Computed values

[r2SCAN+rVV10] hydroxylated alpha-Al₂O₃ (0001) surface with 15.3 bridging OH groups per square nanometre, reaction (O)2AlEt* + H2O → (O)2Al(OH)* + C2H6 (co-reactant's ligand exchange; following O-H* + AlEt3 → O-AlEt2* + C2H6 and then O-H* + O-AlEt2* → (O)2AlEt* + C2H6; the grafted Al is bonded to two O and one OH of the surface), periodic surface cell, 1.37 nm² (remark: not checked against measurements): ΔE_ads before reaction (negative if bound) = -0.67 eV, energy of reaction between isolated reactants and isolated products = -1.58 eV, ΔE_rxn from the separated reactants to the adsorbed products, prior to desorption = -1.84 eV, ΔE_des of the gaseous product = 0.26 eV
[r2SCAN+rVV10] Ge(110) surface with its remaining dangling bonds terminated by H, reaction BCl3(g) → BCl2* + Cl* (dissociative adsorption) at two bonded surface atoms (bare Ge and bare Ge), periodic surface cell, 1.36 nm² (remark: not checked against measurements): ΔE_ads before reaction (negative if bound) = -0.35 eV, E(product) − E(separated reactants) = -1.48 eV
[r2SCAN+rVV10] amorphous Si2N2O with 1.7 NH2, 3.4 OH and 3.4 NH per nm², etch step (*NH)2(*O)SiF + HF(g) → (*NH)(*O)SiF2 + *NH2 (HF breaking the Si-N back bond, with a neighbouring group of the surface as the proton's relay), at a site where one Si atom starts bonded to F at 1.59, O at 1.64, N at 1.69, N at 1.71 Å, 1.18 nm² cell (remark: not checked against measurements; one patch of a glass that a learned potential made; one site of one small amorphous model; the surface is metastable, as it has a lower form): adsorption energy of the reactant in the initial state, negative when bound = -0.97 eV
[HSE06-D3(BJ)//r2SCAN+rVV10 with a ωB97M-V cluster correction] α-cristobalite SiO₂(101) slab with 4.9 single Si–OH groups per square nanometer of surface, reaction O-Si(OEt)3* + H2 → O-SiH(OEt)2* + EtOH (co-reactant's ligand exchange; following O-H* + Si(OEt)4 → O-Si(OEt)3* + EtOH; the grafted Si is bonded to one O of the surface), slab area 1.63 nm² per cell (remark: not checked against measurements): pre-reaction adsorption energy (negative = energetically favorable) = -0.06 eV, E(separated products) − E(separated reactants) = 1.29 eV, energy of the adsorbed products relative to the separated reactants, prior to desorption = 0.78 eV, energy required to desorb the gaseous product = 0.52 eV
[r2SCAN+rVV10] zinc-blende ZnS(110) surface at a H₂S coverage of one per top Zn, with one third of the H₂S present as SH + H, reaction S-H* + ZnEt2 → S-ZnEt* + C2H6 (first ligand exchange), periodic surface cell, 1.22 nm² (remark: not checked against measurements; the reference surface relaxed to a lower form): ΔE_ads before reaction (negative if bound) = -0.73 eV, energy of reaction between isolated reactants and isolated products = -2.22 eV, reaction energy ΔE, separated reactants → separated products, at the most favorable site found = -2.61 eV, ΔE_rxn from the separated reactants to the adsorbed products, prior to desorption = -2.47 eV, ΔE_des of the gaseous product = 0.25 eV
[r2SCAN+rVV10] H-terminated Si(100)-(2×1) (one H per dimer atom), etch step (*O)(*Si)(*SiH)SiH + HCl(g) → (*O)(*SiH)SiHCl + *SiH (HCl breaking the Si-Si back bond; O inserted in one of its back bonds), supercell cross-section 1.18 nm² (remark: not checked against measurements): energy of adsorption before reaction (negative = favourable) = -0.30 eV
[r2SCAN+rVV10] beta-Si₃N₄ (0001) surface, 6.0 NH₂/nm² + 6.0 NH/nm², reaction N-H* + HfI4 → N-HfI3* + HI (first ligand exchange), periodic surface cell, 1.50 nm² (remark: not checked against measurements): ΔE_ads before reaction (negative if bound) = -1.19 eV
[RPBE//r2SCAN+rVV10] diamond(111) with one H on each top C atom, etch step (*C)3CH + CF3(g) → (*C)3C• + CHF3(g) (CF3• taking H), supercell cross-section 0.88 nm² (remark: not checked against measurements): energy of adsorption before reaction (negative = favourable) = 0.07 eV, E(separated products) − E(separated reactants) = -0.32 eV, ΔE (separated reactants → adsorbed products) = -0.29 eV, E_des of the gaseous product = -0.02 eV
[r2SCAN+rVV10] clean (101̄0) face of GaN, reaction Al(CH3)3(g) → Al(CH3)2* + CH3* (dissociative adsorption; Al(CH3)2 goes to the N atom and CH3 to the Ga atom) at two top atoms that face each other across a trough (bare Ga and bare N), periodic surface cell, 1.32 nm² (remark: not checked against measurements): ΔE_ads before reaction (negative if bound) = -2.13 eV, E(product) − E(separated reactants) = -2.45 eV
[HSE06-D3(BJ)//r2SCAN+rVV10] MgF2(110), ligand transfer F* + AlCl2(CH3) → Cl* + AlFCl(CH3), which hands Cl to a top Mg atom (originally bonded to 5 F), 1.58 nm² cell (remark: not checked against measurements): adsorption energy of the reactant in the initial state, negative when bound = -2.31 eV
[r2SCAN+rVV10] fluorinated (111) facet of bixbyite In₂O₃ carrying 3.4 F per square nanometre, ligand transfer F* + Al(CH3)3 → CH3* + AlF(CH3)2, which hands CH3 to a top In atom (originally bonded to 3 O and 3 F; already with 1 CH3 in place of as many F), 1.78 nm^2 surface supercell (remark: not checked against measurements; the reagent may bind far more strongly at the surface's O): adsorption energy of the reactant in the initial state, negative when bound = -1.72 eV
[HSE06-D3(BJ)//r2SCAN+rVV10] (1̄11) surface of monoclinic HfO₂, hydroxylated with 2.3 terminal and 2.3 bridging OH per nm², reaction O-H* + SiH3Me → O-SiH2Me* + H2 (first ligand exchange), slab area 1.31 nm² per cell (remark: not checked against measurements): pre-reaction adsorption energy (negative = energetically favorable) = -0.70 eV, E(separated products) − E(separated reactants) = -1.08 eV, ΔE_rxn (separated reactants → separated products, best site found) = -1.49 eV, energy of the adsorbed products relative to the separated reactants, prior to desorption = -1.30 eV, energy required to desorb the gaseous product = 0.22 eV
[HSE06-D3(BJ)//r2SCAN+rVV10] otherwise clean AlAs(110) surface, reaction AsH2C(CH3)3(g) + CH3* → AsHC(CH3)3* + CH4(g) (exchange with a surface group; the molecule's H atom bonds to the surface group's C atom, and the rest of the molecule stays on the surface) at a surface Al atom, neighbouring As site occupied by H, cell area 1.36 nm² (remark: not checked against measurements): ΔE_ads before reaction (negative if bound) = -1.56 eV, energy of reaction between isolated reactants and isolated products = -0.92 eV, reaction energy ΔE, separated reactants → separated products, at the most favorable site found = -1.02 eV, ΔE_rxn from the separated reactants to the adsorbed products, prior to desorption = -1.23 eV, ΔE_des of the gaseous product = 0.31 eV
[HSE06-D3(BJ)//r2SCAN+rVV10] amorphous InGaZnO₄ with a surface OH density of 6.9 nm⁻², reaction O-H* + SiH2Cl2 → O-SiH2Cl* + HCl (first ligand exchange), slab area 1.16 nm² per cell (remark: not checked against measurements; one patch of a glass that a learned potential made): pre-reaction adsorption energy (negative = energetically favorable) = -1.13 eV, E(separated products) − E(separated reactants) = -0.51 eV, ΔE_rxn (separated reactants → separated products, best site found) = -0.70 eV, energy of the adsorbed products relative to the separated reactants, prior to desorption = -1.07 eV, energy required to desorb the gaseous product = 0.55 eV
[ωB97M-V//r2SCAN+rVV10] clean AlN(000-1)-2×2 with Al adatoms, reaction SiH2Cl2(g) → SiH2Cl* + Cl* (dissociative adsorption; SiH2Cl goes to the N rest atom and Cl to the Al adatom) at an adatom and the nearest rest atom (bare Al and bare N), 1.00 nm² cell (remark: not checked against measurements): ΔE_ads before reaction (negative if bound) = -1.26 eV, E(product) − E(separated reactants) = -4.62 eV
[r2SCAN+rVV10] InP(110) (clean surface), reaction As(CH3)3(g) → As(CH3)2* + CH3* (dissociative adsorption; As(CH3)2 goes to the P atom and CH3 to the In atom) at two bonded surface atoms (bare In and bare P), slab area 1.47 nm² per cell (remark: not checked against measurements): pre-reaction adsorption energy (negative = energetically favorable) = -1.17 eV, E(product) − E(separated reactants) = -1.06 eV
[HSE06-D3(BJ)//r2SCAN+rVV10] clean m-WO₃(001), ligand transfer O* + CCl4 → O-CCl3* + Cl*, which hands Cl to a top W atom (originally bonded to 5 O), 1.08 nm^2 surface supercell (remark: not checked against measurements): adsorption energy of the reactant in the initial state, negative when bound = -0.60 eV, energy of the product relative to the separated reactants = -0.58 eV, reaction energy from the separated reactants to the product, at the best site found = -0.71 eV
[r2SCAN+rVV10] hydroxylated rutile SnO2(110), with 4.7 terminal OH and 4.7 bridging OH per nm², reaction O-Sn(OMe)3* + H2O → O-Sn(OH)(OMe)2* + MeOH (co-reactant's ligand exchange; following O-H* + Sn(OMe)4 → O-Sn(OMe)3* + MeOH; the grafted Sn is bonded to one O and one OH of the surface), 1.29 nm² cell (remark: not checked against measurements; sensitive to the slab's thickness; the starting surface has a lower form): pre-reaction adsorption energy (negative = energetically favorable) = -0.79 eV, E(separated products) − E(separated reactants) = 0.06 eV, ΔE_rxn (separated reactants → separated products, best site found) = -0.11 eV, energy of the adsorbed products relative to the separated reactants, prior to desorption = -0.55 eV, energy required to desorb the gaseous product = 0.61 eV
[r2SCAN+rVV10] uncovered (101̄0) face of ZnO in the wurtzite structure, reaction GaMe3 → GaMe2* + Me* (dissociative adsorption), periodic surface cell, 1.34 nm² (remark: not checked against measurements): ΔE_ads before reaction (negative if bound) = -1.78 eV, E(product) − E(separated reactants) = -1.85 eV
[r2SCAN+rVV10] adsorbate-free anatase TiO₂(101), reaction TiCl4 → TiCl3* + Cl* (dissociative adsorption), slab area 1.16 nm² per cell (remark: not checked against measurements): pre-reaction adsorption energy (negative = energetically favorable) = -1.78 eV, E(product) − E(separated reactants) = -1.70 eV
[r2SCAN+rVV10] clean Si0.5Ge0.5(001)-2×1, strained to the lattice of Si (−2.0%), reaction BH3(g) → BH2* + H* (dissociative adsorption; BH2 goes to the Ge atom and H to the Si atom) at the two atoms of one dimer (bare Si and bare Ge), 2.36 nm² cell (remark: not checked against measurements; one random arrangement of the alloy): ΔE_ads before reaction (negative if bound) = -1.78 eV